Simulation summary

Ag2AuSnTe4 in I-42m
functional: r2SCAN+rVV10
silver 4d occupation number per atom: 9.8
Ag 4d-band center vs. EF (occupied states): -4.17 eV
gold 5d occupation number per atom: 9.7
Au 5d-band center vs. EF (occupied states): -3.97 eV
tin 5s occupation number per atom: 1.4
Sn 5s-band center vs. EF (occupied states): -7.97 eV

SnPb3Sr3S8 in R-3m, rhombohedral
functional: r2SCAN+rVV10
lead 6s occupation number per atom: 2.0
occupied Pb 6s band centre relative to the VBM: -6.77 eV
lead 6p occupation number per atom: 1.5
tin 5s occupation number per atom: 1.2
occupied Sn 5s band centre relative to the VBM: -7.88 eV
tin 5p occupation number per atom: 2.0

IrNi3B2 in C2/m, monoclinic
functional: r2SCAN
nickel 3d occupation number per atom: 8.8
Ni 3d-band center vs. EF (occupied states): -2.31 eV
iridium 5d occupation number per atom: 7.9
Ir 5d-band center vs. EF (occupied states): -3.87 eV
boron 2p occupation number per atom: 2.6
B 2p-band center vs. EF (occupied states): -4.91 eV

SrBrCl in P2_1/m, monoclinic
functional: r2SCAN+rVV10
bromine 4p occupation number per atom: 5.8
occupied Br 4p band centre relative to the VBM: -0.95 eV
chlorine 3p occupation number per atom: 5.8
occupied Cl 3p band centre relative to the VBM: -1.15 eV

PtAgAu2 in Cm
functional: r2SCAN
platinum 5d occupation number per atom: 9.2
Pt 5d-band center vs. EF (occupied states): -2.48 eV
silver 4d occupation number per atom: 9.9
Ag 4d-band center vs. EF (occupied states): -4.54 eV
gold 5d occupation number per atom: 9.7
Au 5d-band center vs. EF (occupied states): -4.32 eV

InLaCa2Te4 in P2/m, monoclinic
functional: r2SCAN+rVV10
tellurium 5s occupation number per atom: 1.7
Te 5s-band center vs. EF (occupied states): -11.33 eV
tellurium 5p occupation number per atom: 4.9
Te 5p-band center vs. EF (occupied states): -2.91 eV

InMnAgCl6 in P4_2nm, tetragonal
functional: r2SCAN+U
indium 5p occupation number per atom: 1.4
chlorine 3p occupation number per atom: 5.5
occupied Cl 3p band centre relative to the VBM: -2.71 eV

CsBi(CO3)2 in C2/c
functional: r2SCAN
carbon 2p occupation number per atom: 1.4
occupied C 2p band centre relative to the VBM: -5.67 eV
oxygen 2p occupation number per atom: 4.8
occupied O 2p band centre relative to the VBM: -2.94 eV

Bi2Sr3Na3Sb in P-62m, hexagonal
functional: r2SCAN+rVV10
antimony 5p occupation number per atom: 4.8
occupied Sb 5p band centre relative to the VBM: -1.27 eV

Ba3Bi2O8 in R-3m
functional: r2SCAN
oxygen 2p occupation number per atom: 5.1
occupied O 2p band centre relative to the VBM: -1.20 eV

TiMnPd2 in I4/mmm
functional: r2SCAN
titanium 3d occupation number per atom: 2.8
Ti 3d-band center vs. EF (occupied states): -2.10 eV
manganese 3d occupation number per atom: 5.5
Mn 3d-band center vs. EF (occupied states): -3.35 eV
palladium 4d occupation number per atom: 9.3
Pd 4d-band center vs. EF (occupied states): -3.78 eV

RhNb2Ti5 in Fmm2, orthorhombic
functional: r2SCAN
titanium 3d occupation number per atom: 2.9
Ti 3d-band center vs. EF (occupied states): -1.37 eV
niobium 4d occupation number per atom: 4.6
Nb 4d-band center vs. EF (occupied states): -1.57 eV
rhodium 4d occupation number per atom: 8.3
Rh 4d-band center vs. EF (occupied states): -2.90 eV

BiCu2Y5 in I4/mcm, tetragonal
functional: r2SCAN
yttrium 4d occupation number per atom: 2.1
Y 4d-band center vs. EF (occupied states): -1.52 eV
copper 3d occupation number per atom: 9.7
Cu 3d-band center vs. EF (occupied states): -3.17 eV
bismuth 6s occupation number per atom: 1.6
Bi 6s-band center vs. EF (occupied states): -11.36 eV

Ni3Fe in I4/mmm, tetragonal
functional: r2SCAN
iron 3d occupation number per atom: 6.6
Fe 3d-band center vs. EF (occupied states): -3.53 eV
nickel 3d occupation number per atom: 8.8
Ni 3d-band center vs. EF (occupied states): -2.36 eV

NbSe2Br2 in C2/m, monoclinic
functional: r2SCAN+rVV10
niobium 4d occupation number per atom: 4.0
selenium 4p occupation number per atom: 4.1
occupied Se 4p band centre relative to the VBM: -3.68 eV
bromine 4p occupation number per atom: 5.3
occupied Br 4p band centre relative to the VBM: -3.08 eV

Cr4Ta2Ge3C3 in C2/c, monoclinic
functional: r2SCAN
germanium 4p occupation number per atom: 2.8
Ge 4p-band center vs. EF (occupied states): -3.97 eV
carbon 2p occupation number per atom: 3.3
C 2p-band center vs. EF (occupied states): -4.92 eV

GaZn2Rh4Ge in P4/mmm, tetragonal
functional: r2SCAN
rhodium 4d occupation number per atom: 8.6
Rh 4d-band center vs. EF (occupied states): -2.85 eV
zinc 3d occupation number per atom: 10
Zn 3d-band center vs. EF (occupied states): -7.59 eV
gallium 4s occupation number per atom: 1.2
Ga 4s-band center vs. EF (occupied states): -7.85 eV

PtNi2 in P-1, triclinic
functional: r2SCAN
nickel 3d occupation number per atom: 8.8
Ni 3d-band center vs. EF (occupied states): -2.22 eV
platinum 5d occupation number per atom: 9.0
Pt 5d-band center vs. EF (occupied states): -3.93 eV

Al2Ga2Sr in I4/mmm, tetragonal
functional: r2SCAN
gallium 4s occupation number per atom: 1.1
Ga 4s-band center vs. EF (occupied states): -6.34 eV
gallium 4p occupation number per atom: 2.3
Ga 4p-band center vs. EF (occupied states): -3.18 eV
aluminum 3p occupation number per atom: 2.3
Al 3p-band center vs. EF (occupied states): -3.14 eV

C13H14N4O4 in P-1, triclinic
functional: r2SCAN+rVV10
nitrogen 2p occupation number per atom: 3.3
occupied N 2p band centre relative to the VBM: -5.15 eV

Hf2SnC MAX phase in P63/mmc
functional: r2SCAN
hafnium 5d occupation number per atom: 3.0
tin 5s occupation number per atom: 1.4
Sn 5s-band center vs. EF (occupied states): -7.91 eV
tin 5p occupation number per atom: 2.8
Sn 5p-band center vs. EF (occupied states): -3.42 eV
carbon 2p occupation number per atom: 3.3

RhNiSr2O6 in Fm-3m, cubic
functional: r2SCAN+U
nickel 3d occupation number per atom: 8.1
occupied Ni 3d band centre relative to the VBM: -3.06 eV
rhodium 4d occupation number per atom: 6.4
occupied Rh 4d band centre relative to the VBM: -5.06 eV
oxygen 2p occupation number per atom: 5.1
occupied O 2p band centre relative to the VBM: -2.47 eV

Mn5Te4O12Cl2 in P2_1/c, monoclinic
functional: r2SCAN+U+rVV10
manganese 3d occupation number per atom: 5.2
occupied Mn 3d band centre relative to the VBM: -2.56 eV
tellurium 5s occupation number per atom: 1.3
occupied Te 5s band centre relative to the VBM: -9.18 eV
tellurium 5p occupation number per atom: 1.9
occupied Te 5p band centre relative to the VBM: -5.20 eV

NpPa2K3N6 in C2/m, monoclinic
functional: r2SCAN
potassium 3p occupation number per atom: 6.0
occupied K 3p band centre relative to the VBM: -14.78 eV
protactinium 6d occupation number per atom: 1.9
occupied Pa 6d band centre relative to the VBM: -3.06 eV
protactinium 5f occupation number per atom: 1.6
occupied Pa 5f band centre relative to the VBM: -1.88 eV